Within HSE06, Hg4AgF10 (C2/m, monoclinic) is found to have a theoretical bandgap energy of 2.55 eV.